AbC/AcB structure of antiparallel (AP) bilayer SnSe₂, sites lettered from the bottom, anions in capitals, doped by two symmetric gates, carriers at 300 K, atoms held fixed by r²SCAN+rVV10 (remark: not checked against measurements) -> fraction of holes in layer 1 from the bottom at p = 3×10¹³ cm⁻² 0.53, fraction of holes in layer 2 from the bottom at p = 3×10¹³ cm⁻² 0.47, fraction of holes in layer 1 from the bottom at p = 1×10¹³ cm⁻² 0.55, fraction of holes in layer 2 from the bottom at p = 1×10¹³ cm⁻² 0.45, fraction of holes in layer 1 from the bottom at p = 0.3×10¹³ cm⁻² 0.58, fraction of holes in layer 2 from the bottom at p = 0.3×10¹³ cm⁻² 0.42
a 3-layer stack of BN in Ab Bc Ca stacking, sites lettered from the bottom, anions in capitals, doped by two symmetric gates, carriers at 300 K, atoms held fixed by rev-vdW-DF2 with spin-orbit coupling (remark: not checked against measurements) -> fraction of holes in layer 1 from the bottom at p = 3×10¹³ cm⁻² 0.60, fraction of holes in layer 2 from the bottom at p = 3×10¹³ cm⁻² 0.18, fraction of holes in layer 3 from the bottom at p = 3×10¹³ cm⁻² 0.22, fraction of holes in layer 1 from the bottom at p = 1×10¹³ cm⁻² 0.80, fraction of holes in layer 2 from the bottom at p = 1×10¹³ cm⁻² 0.16, fraction of holes in layer 3 from the bottom at p = 1×10¹³ cm⁻² 0.04
AbbA BccB stacking configuration of a parallel GaSe bilayer, sites lettered from the bottom, anions in capitals, doped by two symmetric gates, carriers at 300 K, atoms held fixed by rev-vdW-DF2 with spin-orbit coupling (remark: not checked against measurements) -> fraction of holes in layer 1 from the bottom at p = 3×10¹³ cm⁻² 0.49, fraction of holes in layer 2 from the bottom at p = 3×10¹³ cm⁻² 0.51, fraction of holes in layer 1 from the bottom at p = 1×10¹³ cm⁻² 0.49, fraction of holes in layer 2 from the bottom at p = 1×10¹³ cm⁻² 0.51, fraction of holes in layer 1 from the bottom at p = 0.3×10¹³ cm⁻² 0.49, fraction of holes in layer 2 from the bottom at p = 0.3×10¹³ cm⁻² 0.51
AbA BcB-stacked MoS₂ bilayer at 0° twist, sites lettered from the bottom, anions in capitals, doped by two symmetric gates, carriers at 300 K, atoms held fixed by LDA (remark: not checked against measurements) -> fraction of holes in layer 1 from the bottom at p = 3×10¹³ cm⁻² 0.47, fraction of holes in layer 2 from the bottom at p = 3×10¹³ cm⁻² 0.53, fraction of holes in layer 1 from the bottom at p = 1×10¹³ cm⁻² 0.47, fraction of holes in layer 2 from the bottom at p = 1×10¹³ cm⁻² 0.53, fraction of holes in layer 1 from the bottom at p = 0.3×10¹³ cm⁻² 0.46, fraction of holes in layer 2 from the bottom at p = 0.3×10¹³ cm⁻² 0.54
bilayer WSSe with the S–S interface (Se–W–S/S–W–Se) and AbA BcB stacking, sites lettered from the bottom, anions in capitals, doped by two symmetric gates, carriers at 300 K, atoms held fixed by rev-vdW-DF2 (remark: not checked against measurements) -> fraction of holes in layer 1 from the bottom at p = 3×10¹³ cm⁻² 0.47, fraction of holes in layer 2 from the bottom at p = 3×10¹³ cm⁻² 0.53, fraction of holes in layer 1 from the bottom at p = 1×10¹³ cm⁻² 0.47, fraction of holes in layer 2 from the bottom at p = 1×10¹³ cm⁻² 0.53, fraction of holes in layer 1 from the bottom at p = 0.3×10¹³ cm⁻² 0.47, fraction of holes in layer 2 from the bottom at p = 0.3×10¹³ cm⁻² 0.53
AbC/AcB structure of antiparallel (AP) bilayer ZrSe₂, sites lettered from the bottom, anions in capitals, doped by two symmetric gates, carriers at 300 K, atoms held fixed by rev-vdW-DF2 with spin-orbit coupling (remark: not checked against measurements) -> fraction of holes in layer 1 from the bottom at p = 3×10¹³ cm⁻² 0.57, fraction of holes in layer 2 from the bottom at p = 3×10¹³ cm⁻² 0.43, fraction of holes in layer 1 from the bottom at p = 1×10¹³ cm⁻² 0.65, fraction of holes in layer 2 from the bottom at p = 1×10¹³ cm⁻² 0.35, fraction of holes in layer 1 from the bottom at p = 0.3×10¹³ cm⁻² 0.73, fraction of holes in layer 2 from the bottom at p = 0.3×10¹³ cm⁻² 0.27
few-layer WS₂ (N = 3) in the AbA CaC AbA configuration, sites lettered from the bottom, anions in capitals, doped by two symmetric gates, carriers at 300 K, atoms held fixed by rev-vdW-DF2 (remark: not checked against measurements) -> fraction of holes in layer 1 from the bottom at p = 3×10¹³ cm⁻² 0.26, fraction of holes in layer 2 from the bottom at p = 3×10¹³ cm⁻² 0.49, fraction of holes in layer 3 from the bottom at p = 3×10¹³ cm⁻² 0.26, fraction of holes in layer 1 from the bottom at p = 1×10¹³ cm⁻² 0.23, fraction of holes in layer 2 from the bottom at p = 1×10¹³ cm⁻² 0.53, fraction of holes in layer 3 from the bottom at p = 1×10¹³ cm⁻² 0.23
few-layer H-MoTe₂ (3 layers, AbA CaC AbA stacking order), sites lettered from the bottom, anions in capitals, doped by two symmetric gates, carriers at 300 K, atoms held fixed by r²SCAN+rVV10 (remark: not checked against measurements) -> fraction of holes in layer 1 from the bottom at p = 3×10¹³ cm⁻² 0.40, fraction of holes in layer 2 from the bottom at p = 3×10¹³ cm⁻² 0.21, fraction of holes in layer 3 from the bottom at p = 3×10¹³ cm⁻² 0.40, fraction of holes in layer 1 from the bottom at p = 1×10¹³ cm⁻² 0.36, fraction of holes in layer 2 from the bottom at p = 1×10¹³ cm⁻² 0.28, fraction of holes in layer 3 from the bottom at p = 1×10¹³ cm⁻² 0.36